DFT (r2SCAN) run on strontium indium fluoride (SrInF5) in C2/c finished: energy above hull = 47 meV/atom, cohesive energy = 4.63 eV/atom, density = 3.96 g/cm³
DFT (r2SCAN) run on ordered Hg0.125Cd0.875Te in F-43m finished: band edge's slope at 300 K (valence edge at a fixed lattice) = 0.13 meV/K, band edge's zero point shift (valence edge at a fixed lattice) = 21 meV, band edge's shift at 300 K (valence edge at a fixed lattice) = 50 meV